DFT results

## Bi₂Ti₂O₇ (bismuth pyrotitanate) (Fd3̄m, #227)
r2SCAN+rVV10 results
formation enthalpy: -2.44 eV per atom

## SbS2 (P21/c)
r2SCAN+rVV10 results
mass per unit volume: 4.35 g/cc
decomposition energy ΔE_d (compound minus competing phases): 70 meV atom⁻¹
atomisation energy per atom: 3.18 eV per atom

## Ir₃Ru₂Mg (Pmn2₁, #31)
r2SCAN results
V/N: 14.1 Å^3/atom

## Ni₅O₈ (Imm2, #44)
r2SCAN+U results
largest local moment: 1.66 μB
magnetisation μ_0M: 0.00 T

## LaNdRhIrO6 (P21), (102) surface
r2SCAN results
specific surface energy: 1.72 J m-2

## Al₂ZnSiN₄ (I4̄2m, #121)
r2SCAN results
mass per unit volume: 4.09 g/cc
decomposition energy ΔE_d (compound minus competing phases): 14 meV atom⁻¹
atomisation energy per atom: 5.35 eV per atom

## CmMnCo₂Sn₂ (P3̄m1, #164)
r2SCAN results
bulk elastic modulus: 87 GPa

## Ta2Nb2C3S2 (R-3m)
r2SCAN+D4 results
V/N: 13.7 Å^3/atom

## BiInLiNa (P4/nmm, #129)
r2SCAN results
V/N: 24.9 Å^3/atom

## LiTl2FeF6 (Fm-3m), element: Li
harmonic phonons (r2SCAN, with PBEsol+U's Born charges) results
RMS displacement of Li along one axis at 0 K (r2SCAN): 0.1181 Å
RMS displacement of Li along one axis at 298 K (r2SCAN): 0.233 Å

## AlTi₂C MAX phase (P6₃/mmc, #194)
PBEsol results
room-temperature resistivity: 11.2 μΩ cm
observed: resistivity = 36 μΩ cm (211 MAX phase, 300 K)

## TiZr₃N₄ (R3̄m, #166)
linear response in r2SCAN results
electron-phonon coupling constant λ: 0.83

## SiTeSe (C2/m, #12)
HSE06 results
calculated energy gap: 1.50 eV

## AuSi2P3 (Cc)
HSE06 results
calculated smallest direct band-gap energy E_g,dir: 0.73 eV

## TiCs₄SiAs₄ (I222, #23)
r2SCAN results
mass per unit volume: 4.13 g/cc
decomposition energy ΔE_d (compound minus competing phases): 2 meV atom⁻¹
atomisation energy per atom: 3.08 eV per atom

## β″-Al₃Mg
isotropic Eliashberg theory in r2SCAN results
T_c from the isotropic Eliashberg equations using r2SCAN with any SOC correction applied: 0.4 K

## Rh₄La₃CaO₁₄ (Pmna, #53)
r2SCAN results
formation enthalpy: -2.12 eV per atom

## Mo₂WZrO₈ (Cmc2₁, #36)
HSE06 results
formation enthalpy: -2.25 eV per atom

## Al₉O₃N₇ (R3m, #160)
HSE06 results
calculated smallest direct band-gap energy E_g,dir: 2.85 eV

## HfNiNa₂O₄ (P2/m, #10)
r2SCAN results
V/N: 11.3 Å^3/atom

## Y3Mg3N5 (P63/mmc)
HSE06 results
calculated smallest direct band-gap energy E_g,dir: 2.34 eV
calculated energy gap including spin-orbit interaction: 1.91 eV
mass per unit volume: 4.55 g/cc
decomposition energy ΔE_d (compound minus competing phases): 31 meV atom⁻¹

## AgTe₃(101̄4) surface (R3̄m, #166)
r2SCAN+rVV10 results
electron work function: 4.75 eV

## GaRbCs₂OS₂(110) surface (P2₁/c, #14)
r2SCAN results
specific surface energy: 0.24 J m-2

## Bi3S4Cl (C2/m), (20-1) surface
r2SCAN results
specific surface energy: 0.16 J m-2

## Pd₄SbAs₃(112̄1) surface (P6̄m2, #187)
PBEsol results
electron work function: 4.76 eV

## AuAgK₂S₂ (C2/m, #12)
r2SCANh results
formation enthalpy: -0.85 eV per atom

## Sc₇B₁₀S₂ (P3̄1m, #162)
r2SCAN results
mass per unit volume: 3.47 g/cc
decomposition energy ΔE_d (compound minus competing phases): 122 meV atom⁻¹
atomisation energy per atom: 6.09 eV per atom
DOS(E_F): 0.27 per eV per atom

## Y₄Ba₃O₉ (R3̄c, #167)
DD-RSH-CAM with spin-orbit coupling results
offset of the lowest direct gap above the band gap calculated with DD-RSH-CAM: 0.12 eV

## Au₂Pd₇Y₃ (Cmmm, #65)
r2SCAN+rVV10 results
bulk elastic modulus: 145 GPa

## CeB (Cmcm)
r2SCAN+rVV10 results
V/N: 19.7 Å^3/atom

## Zn₂SiO₄ (zinc silicate) (I4̄2d, #122)
G0W0 with spin-orbit coupling results
calculated energy gap: 5.61 eV
observed: Zn2SiO4 (willemite, R-3): band gap = 5.4 eV

## NaAlF4 (Cmcm), (010) surface
r2SCAN+rVV10 results
specific surface energy: 0.40 J m-2